Simulation summary

AlMoSiN [P63mc, No. 186] / PBEsol+SOC (remark: doubtful: it includes the strain energy of another functional's geometry) / formation energy: -0.1 eV per atom
Al4As3Sb [P3m1] / SG4 / formation energy: -0.2 eV per atom
Sr2BiNbO6 [C2/m] / optB86b-vdW (remark: doubtful: it includes the strain energy of another functional's geometry) / formation energy: -2.7 eV per atom
Pb2MgS2Se [I4/mmm, No. 139] / PET-MAD-S 1.6 (machine-learned potential) / formation energy: -0.9 eV per atom
Au-Cd compound Au3Cd [Pm-3m, No. 221] / MACE-MPA-0 (machine-learned potential) / formation energy: -0.1 eV per atom
Ba-Mg-Cd-Ga compound BaMg2CdGa [I4mm, No. 107] / DFT-HSE06 / formation energy: -0.3 eV per atom
MgCd6Se5Te2 [R3m, No. 160] / MACE-MPA-0 (machine-learned potential) / formation energy: -0.7 eV per atom
lithium thallium bromide (Li3Tl2Br5) [C2/m, No. 12] / DFT-PBEsol / formation energy: -1.3 eV per atom
Al5As2Sb3 [Imm2, No. 44] / DFT-PBEsol / formation energy: -0.2 eV per atom
BGa2As2Sb [P3m1, No. 156] / SCAN / formation energy: -0.1 eV per atom
MgPtAl5 [P4/mmm] / r²SCAN+rVV10 / formation energy: -0.4 eV per atom
TaTiC2 [Pmmn] / SG4 / formation energy: -0.8 eV per atom